{"formula": "Li6CdF12", "sg": "R-3", "xc": "DFT (r2SCAN)", "volume magnetization μ0M [T]": 0.23, "degree of spin polarisation at the Fermi energy [%]": -100}
{"formula": "Ru2TiSi", "sg": "P4/mmm", "xc": "DFT (r2SCAN)", "spectral width of the hyperbolic regime [eV]": 0.00, "⟨ε2^inter⟩ (800–2500 nm)": 14}